r²SCAN predicts that Sb_N in beta-Si3N4 (charge -2, on the N site with 3 Si at 1.73 to 1.74 Å) (remark: such values missed their lab check) has a N 1s BE(defective) − BE(pristine), initial state only, single atom, 2nd highest value of 3 kinds of site at 3.4 Å from the defect centre of -0.71 eV, a N 1s binding energy shift from the defect-free crystal in the initial-state approximation, for one atom 3.4 Å from the defect centre (highest value of 3 site types at this distance) of -0.44 eV, an initial-state N 1s BE shift vs. pristine bulk (one atom at 3.5 Å from the defect center, lower-valued of 2 distinct environments there) of -0.83 eV and a N 1s BE shift vs. defect-free bulk in the initial-state approximation (single atom 3.5 Å from the defect centre, higher-valued of 2 environments at this distance) of -0.60 eV.